{"formula": "ordered InP0.5Sb0.5", "case": "(110) film, roughly 9 Å in thickness, outermost P sites occupied by N", "xc": "PBEsol+D3", "electron affinity (EA) [eV]": 4.1}
{"formula": "SrAsH", "sg": "P21/m, No. 11", "case": "neutral As vacancy, 48-atom simulation cell, with respect to the elemental phases", "xc": "PET-OMat-S (machine-learned potential)", "defect formation energy [eV]": 1.3}
{"formula": "Nb5Ba2O9", "sg": "P4/mmm, No. 123", "case": "K-for-Ba substitution, site fraction 1/4", "xc": "DFT-PBEsol", "average DOS within approximately ±0.4 eV of the Fermi level [states/eV per atom]": 0.220}
{"formula": "Nb2BGe", "sg": "P63/mmc, No. 194", "case": "neutral Nb vacancy, 32-atom host supercell", "xc": "DFT-PBEsol", "average DOS within approximately ±0.4 eV of the Fermi level [states/eV per atom]": 0.441}